Calculated properties

[transition-state theory on optB88-vdW//r2SCAN+rVV10] model ruthenium native oxide, disordered RuO2 on Ru(0001), OH density 3.8 per nm², HfCl4 adsorbed on a full inhibitor layer of butanethiol (bound by BuSH + OH* → C4H9S* + H2O; 3.8 per nm²), 1.57 nm² supercell (remark: not checked against measurements; its electronic state is in doubt; one patch of a glass that a learned potential made; with estimated vibrations): Arrhenius activation energy for molecular desorption (250 °C) = 1.22 eV, log10 of the first-order rate constant for molecular desorption in s⁻¹ at 150 °C = 4.2, log10 of the first-order rate constant for molecular desorption in s⁻¹ at 250 °C = 7.0, log10 of the first-order rate constant for molecular desorption in s⁻¹ at 350 °C = 8.9
[transition-state theory on rev-vdW-DF2//r2SCAN+rVV10] clean Rh(111), bis(ethylcyclopentadienyl)ruthenium adsorbed on a full inhibitor layer of (dimethylamino)trimethylsilane (bound by SiMe3(NMe2) → SiC5H14N* + ½ H2; 2.0 per nm²), less one molecule per cell,, 0.99 nm² supercell (remark: not checked against measurements; crowded by its periodic images; its electronic state is in doubt; r2SCAN+rVV10's magnetism here may be an artefact; with estimated vibrations): Arrhenius activation energy for molecular desorption (250 °C) = 0.84 eV, log10 of the first-order rate constant for molecular desorption in s⁻¹ at 150 °C = 8.2, log10 of the first-order rate constant for molecular desorption in s⁻¹ at 250 °C = 10.2, log10 of the first-order rate constant for molecular desorption in s⁻¹ at 350 °C = 11.4
[transition-state theory on optB88-vdW//r2SCAN+rVV10] pristine TiN(100), (ethylcyclopentadienyl)(pyrrolyl)ruthenium adsorbed on a full inhibitor layer of acetylacetone (enol) (bound by Hacac → C5H7O2* + ½ H2; 3.4 per nm²), less one molecule per cell,, 1.78 nm² supercell (remark: not checked against measurements; with estimated vibrations): Arrhenius activation energy for molecular desorption (250 °C) = 0.72 eV, log10 of the first-order rate constant for molecular desorption in s⁻¹ at 150 °C = 9.3, log10 of the first-order rate constant for molecular desorption in s⁻¹ at 250 °C = 11.0, log10 of the first-order rate constant for molecular desorption in s⁻¹ at 350 °C = 12.1
[transition-state theory on rev-vdW-DF2//r2SCAN+rVV10] clean Mo(110), (tert-butylimido)tris(dimethylamido)tantalum adsorbed on a full inhibitor layer of (dimethylamino)trimethylsilane (bound by SiMe3(NMe2) → SiC5H14N* + ½ H2; 2.0 per nm²), less one molecule per cell,, 1.54 nm² supercell (remark: not checked against measurements; with estimated vibrations): Arrhenius activation energy for molecular desorption (250 °C) = 2.32 eV, log10 of the first-order rate constant for molecular desorption in s⁻¹ at 150 °C = -4.5, log10 of the first-order rate constant for molecular desorption in s⁻¹ at 250 °C = 0.8, log10 of the first-order rate constant for molecular desorption in s⁻¹ at 350 °C = 4.4
[transition-state theory on r2SCAN+rVV10] clean Ru(0001), trihydrido(trimethylamine)aluminium adsorbed on a full inhibitor layer of butanethiol (bound by BuSH → C4H9S* + ½ H2; 5.7 per nm²), less one molecule per cell,, 1.57 nm² supercell (remark: not checked against measurements; with estimated vibrations): Arrhenius activation energy for molecular desorption (250 °C) = 0.36 eV, log10 of the frequency factor for molecular desorption in s⁻¹ at 250 °C = 16.4, log10 of the first-order rate constant for molecular desorption in s⁻¹ at 150 °C = 12.1, log10 of the first-order rate constant for molecular desorption in s⁻¹ at 250 °C = 12.9
[transition-state theory on HSE06-D3(BJ)//r2SCAN+rVV10] amorphous MoO3 with 4.1 OH/nm² (model of the native oxide on Mo), bis(ethylcyclopentadienyl)ruthenium adsorbed on a full inhibitor layer of ethanol (bound by EtOH + OH* → C2H5O* + H2O; 3.4 per nm²), less one molecule per cell,, 1.46 nm² supercell (remark: not checked against measurements; one patch of a glass that a learned potential made; the adsorbed precursor is ionized, so this holds only at about one per cell; with estimated vibrations): Arrhenius activation energy for molecular desorption (250 °C) = 1.17 eV, log10 of the first-order rate constant for molecular desorption in s⁻¹ at 150 °C = 4.3, log10 of the first-order rate constant for molecular desorption in s⁻¹ at 250 °C = 7.0, log10 of the first-order rate constant for molecular desorption in s⁻¹ at 350 °C = 8.8
[transition-state theory on HSE06-D3(BJ)//r2SCAN+rVV10] α-cristobalite SiO2(101) with 4.9 single silanols per nm², tricarbonyl(trimethylenemethane)ruthenium adsorbed, 1.63 nm² cell (remark: not checked against measurements): Arrhenius activation energy for molecular desorption (250 °C) = 0.54 eV, log10 of the first-order rate constant for molecular desorption in s⁻¹ at 150 °C = 10.3, log10 of the first-order rate constant for molecular desorption in s⁻¹ at 250 °C = 11.5, log10 of the first-order rate constant for molecular desorption in s⁻¹ at 350 °C = 12.3, log10 of the first-order rate constant for molecular desorption in s⁻¹ at 450 °C = 12.9
[transition-state theory on rev-vdW-DF2//r2SCAN+rVV10] clean Cu(111), RuO4 adsorbed on a full inhibitor layer of 1-octanethiol (bound by OctSH → C8H17S* + ½ H2; 6.1 per nm²), 1.48 nm² supercell (remark: not checked against measurements; with estimated vibrations): Arrhenius activation energy for molecular desorption (250 °C) = 0.54 eV, log10 of the first-order rate constant for molecular desorption in s⁻¹ at 150 °C = 8.9, log10 of the first-order rate constant for molecular desorption in s⁻¹ at 250 °C = 10.2, log10 of the first-order rate constant for molecular desorption in s⁻¹ at 350 °C = 11.0
[transition-state theory on ωB97M-V//r2SCAN+rVV10] hydroxylated monoclinic ZrO2(-111), with 4.5 bridging OH per nm², carrying the product of Ru(dmbd)(CO)3 → Ru(dmbd)(CO)2* + CO, H2 adsorbed, 1.33 nm² supercell (remark: not checked against measurements): Arrhenius activation energy for molecular desorption (250 °C) = 0.12 eV, log10 of the first-order rate constant for molecular desorption in s⁻¹ at 150 °C = 12.6, log10 of the first-order rate constant for molecular desorption in s⁻¹ at 250 °C = 12.9, log10 of the first-order rate constant for molecular desorption in s⁻¹ at 350 °C = 13.0, log10 of the first-order rate constant for molecular desorption in s⁻¹ at 450 °C = 13.1
[transition-state theory on HSE06-D3(BJ)//r2SCAN+rVV10] amorphous HfO2 with 6.7 OH per nm², tetrakis(dimethylamido)hafnium adsorbed on a full inhibitor layer of 1,2-ethanedithiol (bound by ethanedithiol + OH* → C2H5S2* + H2O; 3.3 per nm²), 1.19 nm² cell (remark: not checked against measurements; one patch of a glass that a learned potential made; with estimated vibrations): Arrhenius activation energy for molecular desorption (250 °C) = 0.85 eV, log10 of the first-order rate constant for molecular desorption in s⁻¹ at 150 °C = 10.4, log10 of the first-order rate constant for molecular desorption in s⁻¹ at 250 °C = 12.3
[transition-state theory on rev-vdW-DF2//r2SCAN+rVV10] bare Co(0001), MoCl5 adsorbed on a full inhibitor layer of butanal (bound by butanal → C4H7O* + ½ H2; 6.1 per nm²), 1.47 nm² cell (remark: not checked against measurements; the adsorbed precursor is ionized, so this holds only at about one per cell; with estimated vibrations): Arrhenius activation energy for molecular desorption (400 °C) = 0.72 eV, log10 of the first-order rate constant for molecular desorption in s⁻¹ at 250 °C = 9.9, log10 of the first-order rate constant for molecular desorption in s⁻¹ at 400 °C = 11.4, log10 of the first-order rate constant for molecular desorption in s⁻¹ at 550 °C = 12.4
[transition-state theory on rev-vdW-DF2//r2SCAN+rVV10] bare W(110), bis(cyclopentadienyl)dihydridomolybdenum adsorbed on a full inhibitor layer of aniline (bound by aniline → C6H6N* + ½ H2; 2.7 per nm²), less one molecule per cell,, 1.48 nm² cell (remark: not checked against measurements; with estimated vibrations): Arrhenius activation energy for molecular desorption (250 °C) = 1.67 eV, log10 of the first-order rate constant for molecular desorption in s⁻¹ at 150 °C = -2.0, log10 of the first-order rate constant for molecular desorption in s⁻¹ at 250 °C = 1.8, log10 of the first-order rate constant for molecular desorption in s⁻¹ at 350 °C = 4.4
[transition-state theory on rev-vdW-DF2//r2SCAN+rVV10] OH-terminated 4H-SiC(0001) (one OH per surface Si atom), bis(ethylbenzene)molybdenum adsorbed, 0.98 nm² supercell (remark: not checked against measurements; an electron probably moves on adsorption; on the hexagonally stacked one of this polytype's two terraces): Arrhenius activation energy for molecular desorption (250 °C) = 0.68 eV, log10 of the first-order rate constant for molecular desorption in s⁻¹ at 150 °C = 10.0, log10 of the first-order rate constant for molecular desorption in s⁻¹ at 250 °C = 11.6, log10 of the first-order rate constant for molecular desorption in s⁻¹ at 350 °C = 12.6
[transition-state theory on r2SCAN+rVV10] β-Si3N4(0001) surface with OH and NH densities of 6.0 and 6.0 nm⁻², respectively, trimethoxy(propyl)silane adsorbed, 1.50 nm² supercell (remark: not checked against measurements; the slab has a lower form): Arrhenius activation energy for molecular desorption (250 °C) = 0.95 eV, log10 of the frequency factor for molecular desorption in s⁻¹ at 250 °C = 19.4, log10 of the first-order rate constant for molecular desorption in s⁻¹ at 150 °C = 8.0, log10 of the first-order rate constant for molecular desorption in s⁻¹ at 250 °C = 10.2, log10 of the first-order rate constant for molecular desorption in s⁻¹ at 350 °C = 11.7, log10 of the first-order rate constant for molecular desorption in s⁻¹ at 450 °C = 12.7
[transition-state theory on r2SCAN+rVV10] hydroxylated rutile SnO2(110), with 4.7 terminal OH and 4.7 bridging OH per nm², bis(ethylcyclopentadienyl)ruthenium adsorbed on a full inhibitor layer of (dimethylamino)trimethylsilane (bound by SiMe3(NMe2) + H* → SiC3H9* + C2H7N; 2.3 per nm²), less one molecule per cell,, 1.29 nm² supercell (remark: not checked against measurements; sensitive to the slab's thickness; with estimated vibrations): Arrhenius activation energy for molecular desorption (250 °C) = 0.87 eV, log10 of the frequency factor for molecular desorption in s⁻¹ at 250 °C = 18.2, log10 of the first-order rate constant for molecular desorption in s⁻¹ at 150 °C = 7.8, log10 of the first-order rate constant for molecular desorption in s⁻¹ at 250 °C = 9.8, log10 of the first-order rate constant for molecular desorption in s⁻¹ at 350 °C = 11.2
[transition-state theory on ωB97M-V//r2SCAN+rVV10] hydrogen-passivated Si0.5Ge0.5(100)-(2×1) surface with a single H on every dimer atom, bis(cyclopentadienyl)ruthenium adsorbed, 1.22 nm² supercell (remark: not checked against measurements; one random arrangement of the alloy): Arrhenius activation energy for molecular desorption (250 °C) = 0.57 eV, log10 of the first-order rate constant for molecular desorption in s⁻¹ at 150 °C = 9.4, log10 of the first-order rate constant for molecular desorption in s⁻¹ at 250 °C = 10.7, log10 of the first-order rate constant for molecular desorption in s⁻¹ at 350 °C = 11.6, log10 of the first-order rate constant for molecular desorption in s⁻¹ at 450 °C = 12.2
[transition-state theory on ωB97M-V//r2SCAN+rVV10] amorphous Ta2O5 with 4.7 OH per nm², H2 adsorbed on a full inhibitor layer of ethanol (bound by EtOH + OH* → C2H5O* + H2O; 4.7 per nm²), 1.27 nm² cell (remark: r2SCAN+rVV10 missed its lab check on layers' densities and losses; one patch of a glass that a learned potential made; the slab has a lower form): Arrhenius activation energy for molecular desorption (250 °C) = 0.02 eV, log10 of the first-order rate constant for molecular desorption in s⁻¹ at 150 °C = 12.5, log10 of the first-order rate constant for molecular desorption in s⁻¹ at 250 °C = 12.5, log10 of the first-order rate constant for molecular desorption in s⁻¹ at 350 °C = 12.6, log10 of the first-order rate constant for molecular desorption in s⁻¹ at 450 °C = 12.5
[transition-state theory on rev-vdW-DF2//r2SCAN+rVV10] bare cubic TaN(100), distorted, MoO2Cl2 adsorbed on a full inhibitor layer of pyridine (bound by pyridine → C5H4N* + ½ H2; 5.2 per nm²), less one molecule per cell,, 1.54 nm² cell (remark: not checked against measurements; its electronic state is in doubt; the ideal slab's distortion is peculiar to this cell; with estimated vibrations): Arrhenius activation energy for molecular desorption (400 °C) = 2.97 eV, log10 of the first-order rate constant for molecular desorption in s⁻¹ at 250 °C = -8.8, log10 of the first-order rate constant for molecular desorption in s⁻¹ at 400 °C = -2.4, log10 of the first-order rate constant for molecular desorption in s⁻¹ at 550 °C = 1.6